DFT results

r2SCAN+rVV10 run on rhombohedral AsLiNaRb (space group No. 160) finished: calculated E_g^dir = 0.26 eV
HSE06 run on triclinic C17H12N2O4 (space group No. 2) finished: calculated E_g^dir = 2.84 eV, calculated band gap including spin-orbit coupling = 2.76 eV
HSE06 run on triclinic Cu2Fe3O24P6Sb (space group No. 1) finished: calculated E_g^dir = 2.99 eV, calculated band gap including spin-orbit coupling = 2.87 eV
HSE06 run on RbAuS3 (space group C2/c) finished: calculated E_g^dir = 2.95 eV, calculated band gap including spin-orbit coupling = 2.77 eV, calculated smallest direct gap including spin–orbit coupling (SOC) = 2.91 eV
HSE06 run on C16H16Ag2F6N2O6S4 (space group P-1) finished: calculated E_g^dir = 3.92 eV, calculated band gap including spin-orbit coupling = 3.90 eV
HSE06 run on LiZrNiGa (space group F-43m) finished: calculated E_g^dir = 1.53 eV, calculated band gap including spin-orbit coupling = 1.10 eV
HSE06 run on C6H8Be2F6N4 (space group C2/c) finished: calculated E_g^dir = 5.07 eV, calculated band gap including spin-orbit coupling = 4.77 eV
HSE06 run on rhombohedral AlCsHSb (space group No. 160) finished: calculated E_g^dir = 2.48 eV, calculated band gap including spin-orbit coupling = 2.20 eV, calculated smallest direct gap including spin–orbit coupling (SOC) = 2.28 eV
HSE06 run on orthorhombic GeH2S3 (space group No. 44) finished: calculated E_g^dir = 2.42 eV, calculated band gap including spin-orbit coupling = 2.32 eV
HSE06 run on triclinic K2O15Si6Ti (space group No. 2) finished: calculated E_g^dir = 5.32 eV, calculated band gap including spin-orbit coupling = 5.27 eV
HSE06 run on tetragonal Ac3Cu2CmO8 (space group No. 99) finished: calculated E_g^dir = 1.21 eV
HSE06 run on orthorhombic As2Co7O12 (space group No. 74) finished: calculated E_g^dir = 2.94 eV
HSE06 run on rhombohedral B2BaO6Si (space group No. 148) finished: calculated E_g^dir = 6.72 eV, calculated band gap including spin-orbit coupling = 6.68 eV
HSE06 run on trigonal CaF6SnV (space group No. 163) finished: calculated E_g^dir = 2.91 eV, calculated band gap including spin-orbit coupling = 2.83 eV
r2SCAN+rVV10 run on monoclinic Br8In2Pb3 (space group No. 12) finished: calculated E_g^dir = 2.54 eV, calculated band gap including spin-orbit coupling = 2.09 eV
HSE06 run on monoclinic AgI4La (space group No. 12) finished: calculated E_g^dir = 2.53 eV, calculated band gap including spin-orbit coupling = 2.44 eV, calculated smallest direct gap including spin–orbit coupling (SOC) = 2.45 eV
HSE06 run on monoclinic CsPb2Rb3Zn2 (space group No. 6) finished: calculated E_g^dir = 0.59 eV, calculated band gap including spin-orbit coupling = 0.48 eV, calculated smallest direct gap including spin–orbit coupling (SOC) = 0.68 eV
HSE06 run on rhombohedral O3SbY (space group No. 160) finished: calculated E_g^dir = 4.90 eV, calculated band gap including spin-orbit coupling = 4.75 eV, calculated smallest direct gap including spin–orbit coupling (SOC) = 4.89 eV
HSE06 run on C6H7ClN2O3 (space group P21/c) finished: calculated E_g^dir = 3.17 eV, calculated band gap including spin-orbit coupling = 3.12 eV
HSE06 run on orthorhombic Gd3O6Y (space group No. 36) finished: calculated E_g^dir = 5.49 eV
HSE06 run on Rb2BaZn2O4 (space group C2/m) finished: calculated E_g^dir = 3.47 eV, calculated band gap including spin-orbit coupling = 3.26 eV
HSE06 run on C18H22NiO14 (space group P-1) finished: calculated E_g^dir = 3.91 eV
r2SCAN+U run on monoclinic H2MnO6Pu (space group No. 8) finished: calculated E_g^dir = 0.76 eV, calculated band gap including spin-orbit coupling = 0.59 eV
r²SCAN run on monoclinic Ag2PS3 (silver hexathiohypodiphosphate) (space group No. 14) finished: calculated E_g^dir = 2.34 eV